Calculations on triclinic Ni2Mn3Fe(PO4)6 (P1) with r2SCAN+U yield a valence band effective density of states Nv at 300 K of 1.9e+20 per cm³, an energy offset ΔE to the next same-spin valence band of 0.72 eV and an energy spacing ΔE between the α- and β-spin valence-band tops of 0.84 eV.
Calculations on orthorhombic EuTmCuS3 (Cmcm) with r²SCAN yield a spin splitting between the valence band edges of 1.34 eV and a spin splitting between the conduction band edges of 0.02 eV.
Calculations on tetragonal Y2Pt4Al3Sn (P-4m2) with r²SCAN yield a ħω_p (intraband, unscreened) of 4.00 eV, a smallest principal value of unscreened ħω_p of 2.13 eV, a lowest plasmon frequency of 15.63 eV, a plasmonic FOM (−Re ε/Im ε) at 633 nm of 0.43, a solar absorptivity of the opaque material of 39 % and a luminous transmittance T_lum for a 10 nm thin film of 37 %.
With r²SCAN, we obtain for tetragonal ordered Ba0.5Sr1.5Mg (P4mm) a calculated band gap Eg of 0.00 eV.
Calculations on orthorhombic Li3AuSe2 (Ibam) with r²SCAN yield an average Bader charge of Li of 0.89 e, an average Bader charge of Au of -0.19 e and an average Bader charge of Se of -1.24 e.
With r2SCAN+rVV10, we obtain for C34H20N2O8 (P-1) a number of electrons in occupied 2p states per N atom of 3.0 and a centre of gravity of the occupied N 2p states with respect to the top of the valence band of -6.09 eV.
Calculations on orthorhombic Zr3Pd (Cmcm) with r²SCAN yield a hyperbolic window width of 0.00 eV and a mean imaginary dielectric constant ε₂ due to interband transitions at wavelengths of 800 to 2500 nm of 50.
With r²SCAN, we obtain for hexagonal La2PdAl3 (P6_3/mmc) a dNN(Pd–Al) of 2.73 Å and a closest La–La contact distance of 3.16 Å.
Calculations on trigonal Sr2AgAuBi2 (P3m1) with r2SCAN+rVV10 yield a dNN(Ag–Bi) of 2.81 Å, a dNN(Au–Bi) of 2.81 Å, a dNN(Sr–Au) of 3.43 Å and a dNN(Sr–Ag) of 3.44 Å.
With r²SCAN, we obtain for tetragonal Sc5GaSi2 (I4/mcm) an average QTAIM atomic volume of Sc of 13.4 Å^3, an average QTAIM atomic volume of Ga of 36.3 Å^3 and an average QTAIM atomic volume of Si of 27.8 Å^3.
Calculations on rhombohedral Pa2O4Te (R-3m) with r²SCAN yield a number of electrons in occupied 5s states per Te atom of 1.7, a centre of gravity of the occupied Te 5s states with respect to the top of the valence band of -11.17 eV, a number of electrons in occupied 5p states per Te atom of 4.2 and a centre of gravity of the occupied Te 5p states with respect to the top of the valence band of -2.41 eV.
Calculations on LaY2Rh3 (P-3m1) with r²SCAN yield a number of electrons in occupied 4d states per Rh atom of 8.4 and a rhodium 4d band centre (filled states only, Fermi level at zero) of -2.31 eV.